Computed values

| Formula | Space group | Theory | Result | experiment |
|---|---|---|---|---|
| CaPdGe2 | Immm | r²SCAN | shear modulus 36.0 GPa; Young's modulus 94.9 GPa; Poisson ratio 0.32; density 6.12 g/cm³; hydrostatic bulk modulus 85.8 GPa; universal anisotropy index 0.66 | - |
| orthorhombic AsP5Y7 | Cmcm | r²SCAN | mean Bader charge (Y) 1.71 e; mean Bader charge (As) -2.00 e; mean Bader charge (P) -1.99 e | - |
| monoclinic LiSr2Te4Y | P2/m | r2SCAN shifted to the HSE06 gap + spin-orbit coupling | calculated onset above band gap 1.17 eV; onset of direct absorption at 10 per μm 2.76 eV; direct absorption at 589 nm 0.33 per μm; efficiency of an ideal solar cell 0.5 μm thick by direct absorption 10.7 % | - |
| tetragonal Si2Ti2W | P4/mbm | r²SCAN | elastic constant (C11) 374 GPa; elastic constant (C12) 155 GPa; elastic constant (C13) 113 GPa; elastic constant (C33) 258 GPa; elastic constant (C44) 145 GPa; elastic constant (C66) 137 GPa | - |
| monoclinic Ag2Na2S4U | C2/m | r²SCAN | effective density of valence states at 300 K 1.2e+20 per cm³; distance to the next valence band of its spin 0.38 eV; distance to the valence top of the other spin 1.02 eV | - |
| trigonal Al2F9Fe | P-3m1 | r2SCAN+U | volume 12.5 Å³/atom | - |
| orthorhombic AsBr4Rb | Cmcm | r2SCAN+rVV10 | hole mass (along a) 0.11 m_e; hole mass (along c) 1.1 m_e; hole mass (along b) 11 m_e | - |
| rhombohedral As2Bi2Sr | R-3m | HSE | calculated band gap 0.00 eV | - |
| monoclinic BaFO4Re | C2/m | r²SCAN | field gradient Vzz (Ba) -9.10 ×10²¹ V/m²; field gradient's asymmetry (Ba) 0.14; quadrupole coupling size (Ba) 51.9 MHz; highest NQR line (Ba) 26.0 MHz; field gradient Vzz (Re) 21.6 ×10²¹ V/m²; field gradient's asymmetry (Re) 0.47 | - |
| triclinic C6H8FeN4O3 | P-1 | r2SCAN+rVV10 | nearest neighbours (C–H) 1.07 Å; nearest neighbours (C–O) 1.16 Å; nearest neighbours (O–N) 1.17 Å; nearest neighbours (C–N) 1.36 Å; nearest neighbours (Fe–N) 1.64 Å | - |
| orthorhombic Fe3O12P3Sr | Imma | r2SCAN+U | electron density of states mass 16 m_e; effective density of conduction states at 300 K 1.7e+21 per cm³; distance to the next conduction band of its spin 0.00 eV; hole mass 28 m_e; hole density of states mass 20 m_e; effective density of valence states at 300 K 2.2e+21 per cm³ | - |
| monoclinic Ni2Pd8Zn | C2/m | r²SCAN | net moment 0.35 μB/atom | - |
| rhombohedral CaMg2O6Te | R3 | r²SCAN | shear modulus 71.5 GPa; Young's modulus 182 GPa; Poisson ratio 0.27; density 4.45 g/cm³; hydrostatic bulk modulus 134 GPa; universal anisotropy index 0.28 | - |
| orthorhombic Al4InS7 | Pmn2_1 | r²SCAN | mean electron mass 24.00 m_e | - |
| orthorhombic O3V2 | Pbca | HSE | calculated band gap 2.16 eV | O3V2 (phase not stated): band gap 0.6 eV (approximate, insulating phase below about 150 K) |
| cubic Cr3NNb3 | Fd-3m | r²SCAN | electrons per atom (filled shells, Nb 4d) 4.0; band centre from the Fermi level (filled shells, Nb 4d) -2.61 eV; electrons per atom (filled shells, Cr 3d) 5.1; band centre from the Fermi level (filled shells, Cr 3d) -2.08 eV; electrons per atom (filled shells, N 2p) 4.0; band centre from the Fermi level (filled shells, N 2p) -5.94 eV | - |
| orthorhombic GaInSn4 | Immm | r²SCAN | states at Fermi level with spin-orbit coupling 0.43 per eV per atom | - |
| triclinic C11H14N4O9Zn | P-1 | r2SCAN+rVV10 | mean Bader basin volume (Zn) 10.4 Å³; mean Bader basin volume (C) 8.1 Å³; mean Bader basin volume (O) 17.1 Å³; mean Bader basin volume (N) 14.9 Å³; mean Bader basin volume (H) 3.1 Å³ | - |
| Bi-2223 (Bi2Ca2Cu3O10Sr2) | - | r2SCAN+U | volume 14.0 Å³/atom | - |
| monoclinic Cr2HfO8Rb | C2/m | r2SCAN+U | spin polarisation of current 100 % | - |
| tetragonal AuBa4Sr3 | P4/mmm | r²SCAN | net spin moment (with spin-orbit coupling) 0.73 μB per formula unit | - |
| RbNaI2 | R-3m | r2SCAN+rVV10 | distance to the next valence band 0.00 eV | - |
| tetragonal Cu7Ni2Zn3 | I4/mmm | r²SCAN | colour CIELAB (L*) 85; colour CIELAB (a*) 0.00; colour CIELAB (b*) 6; colour CIELAB (C*) 6 | - |
| tetragonal Au4Ba5Zn | P4/mmm | r²SCAN | wavelength (dip in reflectance) 410 nm; reflectance (dip in reflectance) 11 % | - |